monoclinic CSi2O6 (space group C2)
functional: SevenNet-l3i5 (machine-learned potential)
shear modulus (VRH average): 60.58 GPa
Young's modulus (Voigt–Reuss–Hill average): 142.1 GPa
polycrystalline Poisson's ratio ν (Hill average): 0.173
speed of sound (longitudinal, polycrystalline): 7.378 km/s
S-wave velocity of the polycrystalline material: 4.640 km/s
Debye temperature ΘD from the average sound velocity: 688.7 K

rhombohedral BaHgF4 (space group R-3m), at a pressure of 2 GPa
functional: PBE0@PBE
calculated band gap Eg: 5.2 eV

orthorhombic Sr2HfTiO6 (space group Pmm2), +1.5% [100] uniaxial strain
functional: GGA-PBEsol
strain-induced change in total energy: 2.400 meV/atom
stress along the uniaxial loading direction (positive for tension): 4.158 GPa

Al2GaNP2 (space group P3m1), at 3 GPa
functional: PET-OMAD-S+D3(BJ) (machine-learned potential)
lowest optical phonon frequency at Γ (imaginary shown as negative): 72.77 cm^-1